Calculated properties

According to HSE06, cobalt replacing gallium in wurtzite GaN (charge-state-specific ground-state geometry) (remark: not checked against measurements) has a (0/−1) defect level above the top of the valence band of 1.49 eV, a pressure derivative of the (0/-1) level position above the valence-band maximum of 13 meV/GPa and a pressure coefficient of E$_{C}$ − ε(0/-1) of 25 meV/GPa.

According to r2SCAN on r2SCAN+rVV10 geometries, a C atom (bonded to 3 H and N; one of 6 alike) of intact adsorbed HfCp(NMe2)3 on hydroxylated m-HfO$_{2}$($\bar{1}$11) with terminal and bridging OH coverages of 2.3 and 2.3 nm⁻² (at a coverage of 0.76/nm²) has a Bader atomic charge q(C) in the electronic ground state of 0.24 e, a final-state Bader charge of C, including the core-hole charge of -0.83 e, a Bader electrons gained by the adsorbate upon core-hole creation (overestimates the charge transfer) of 0.12 and a max–min spread in initial-state C 1s chemical shifts among like atoms of 0.36 eV.

According to HSE06, a stack of SiO2 on Si(001) under 1.5% biaxial tension (interface 1) (remark: one small model of the interface; this method missed its lab check) has a valence band edge of Si relative to that of amorphous SiO$_{2}$ of 3.52 eV and a conduction band offset (CBO) of amorphous SiO$_{2}$ relative to Si, positive if the amorphous SiO$_{2}$ CBM is higher of 3.08 eV.

At the rev-vdW-DF2//r2SCAN+rVV10 level, the reaction O-[C3H9Si]* + MoCl5 → O-MoCl4* + [C3H9Si]Cl at a full inhibitor layer of (dimethylamino)trimethylsilane (bound by SiMe3(NMe2) + H* → SiC3H9* + C2H7N; 2.8 per nm²), less one molecule per cell, on a-SiO$_{2}$ slab with 4.1 surface OH per nm² (surface cell area 1.45 nm²) (remark: not checked against measurements; one patch of a glass that a learned potential made; the slab has a lower form) shows an adsorbed-product state energy with respect to the isolated reactants of -0.10 eV and a reaction energy including product desorption, relative to the separated reactants of 0.08 eV.

At the r²SCAN level, an In atom (with a share of the trapped electrons; neighbours O at 2.08, 2.18 and 2.18 Å; nearest metal In at 2.87 Å; 2.18 Å from the defect) at an O vacancy (charge 0; the missing O was bonded to 3 In and 1 Ga; nearest metals In at 2.2 Å, Ga at 2.2 Å, In at 2.4 Å, In at 2.8 Å and In at 3.0 Å) in a-InGaZnO$_{4}$ (low density, 5.53 g/cc) (remark: such values missed their lab check, which had only other elements; a learned potential made the glass) shows a ¹¹⁵In nuclear quadrupole coupling constant (C_Q) of -323 MHz and an electric-field-gradient (EFG) asymmetry η of 0.28.

According to r2SCAN on HSE06 geometries, a pair made of a vacancy on the oxygen sublattice and a vacancy on the oxygen sublattice in ordered Hf$_{0.5}$Zr$_{0.5}$O$_{2}$ (Pc) (polar orthorhombic phase, Hf and Zr in alternate (001) planes, charge -1, spin 1/2, on the O site with 2 Hf and 2 Zr at a mean 2.19 Å and the O site with 2 Hf and 2 Zr at a mean 2.19 Å, about C1 symmetry, nucleus: O with 2 Hf at 2.04 to 2.13 Å and 1 Zr at 2.16 Å, 3.22 Å from the atom with the most spin) (remark: this charge is never the stable one) has a ¹⁷O nuclear quadrupole coupling e²Qq/h of 1.20 MHz and a ∫(ρ↑ − ρ↓) dV over the atom's Voronoi cell of 0.027 electrons.

At the transition-state theory on optB88-vdW//r2SCAN+rVV10 level, MoO2Cl2 adsorbed on a full inhibitor layer of pyridine (bound by pyridine → C5H4N* + ½ H2; 4.5 per nm²) on bare TiN(100) (1.78 nm² cell, gas at 10 Pa) (remark: not checked against measurements; the adsorbed precursor is ionized, so this holds only at about one per cell; with estimated vibrations) shows a log10(θ) at adsorption-desorption equilibrium for the intact molecule, 400 °C, reactions ignored of -4.8.

At the optB88-vdW//rev-vdW-DF2 level, RuO adsorbed on Ru(0001) already carrying 3.9 O adatoms per square nanometre (supercell area of 1.02 nm²) (remark: the same calculation in rev-vdW-DF2 missed its lab check on clean surfaces) shows a reaction energy of formation from solid ruthenium, gaseous H$_{2}$O and gaseous H$_{2}$ of 1.85 eV and an adsorption energy difference from the bare surface (positive if weaker) of 0.76 eV.